With rev-vdW-DF2, we obtain for the loss of one O atom from adsorbed MoOCl₃ to the Mo(110) surface, leaving MoCl₃* and O*, at a CH₃ precoverage of 7.1 per nm² (A = 1.12 nm²) (remark: the saddle has no imaginary mode on a rigid slab; the layer rearranges into a higher form than its reference, and a lower one may exist; further bonds break past the saddle) a TS Mo···O distance (bond cleavage) of 3.16 Å, a transition-state net Bader charge of the adsorbate of -1.82 e and a change in forward activation energy on including zero-point energy of 0.00 eV.